[r2SCAN] O-site N dopant in amorphous InGaZnO (In/Ga/Zn = 2/2/1), charge +1, as N bonded to an O, with O bonded to Ga at 1.85 Å, In at 2.30 Å, and N bonded to In at 2.13 Å, In at 2.14 Å, In at 2.18 Å (remark: a learned potential made the glass): O-N bond length = 1.540 Å, highest harmonic wavenumber of the defect's atoms, with the host held = 798 cm-1, Bader charge of that O = -0.88 e, Bader charge of that N = -0.91 e
[r2SCAN] N on O's site in amorphous InGaZnO4 (cooled at 270 K/ps), charge +1, as N bonded to an O, with O bonded to Ga at 1.86 Å, In at 2.46 Å, and N bonded to Zn at 1.95 Å, Zn at 2.01 Å, In at 2.16 Å (remark: a learned potential made the glass): O-N bond length = 1.515 Å, highest harmonic wavenumber of the defect's atoms, with the host held = 796 cm-1, Bader charge of that O = -0.90 e, Bader charge of that N = -0.84 e
[r2SCAN] O-site N dopant in amorphous InGaZnO (In/Ga/Zn = 2/3/1), charge +1, as N bonded to an O, with O bonded to Zn at 2.03 Å, In at 2.24 Å, In at 2.40 Å, and N bonded to Ga at 1.94 Å, In at 2.15 Å, In at 2.29 Å (remark: a learned potential made the glass): O-N bond length = 1.573 Å, highest harmonic wavenumber of the defect's atoms, with the host held = 706 cm-1, Bader charge of that O = -0.91 e, Bader charge of that N = -0.93 e
[r2SCAN] O-site N dopant in amorphous InGaZnO (In/Ga/Zn = 1/3/2), charge +1, as N bonded to an O, with O bonded to Ga at 1.86 Å, Zn at 2.04 Å, and N bonded to Ga at 1.95 Å, Zn at 1.99 Å, In at 2.27 Å (remark: a learned potential made the glass): O-N bond length = 1.558 Å, highest harmonic wavenumber of the defect's atoms, with the host held = 719 cm-1, Bader charge of that O = -0.93 e, Bader charge of that N = -0.90 e